According to DFT (r2SCAN), an O atom (neighbours Ga at 1.87 Å (which has 4 O), Zn at 1.98 Å (4 O), In at 2.14 Å (5 O), Ga at 2.20 Å (5 O); 2.88 Å from the defect) at an O vacancy holding one H (charge 0; as H on metal; the missing O was bonded to 3 In; nearest metals In at 2.1 Å, In at 2.1 Å, In at 2.2 Å, Zn at 2.9 Å and Ga at 3.5 Å) in amorphous InGaZnO4 (cooled at 3 K/ps) (remark: not checked against measurements; a learned potential made the glass; it may ionize in a larger cell; this form is never the stable one in HSE06) has an isotropic ¹⁷O hyperfine constant a_iso of -40.4 MHz, a smallest-magnitude principal value of the ¹⁷O hyperfine tensor of -34.8 MHz, a ¹⁷O hyperfine principal value (intermediate in magnitude) of -34.9 MHz and a largest-magnitude principal component of the oxygen-17 hyperfine interaction of -51.5 MHz.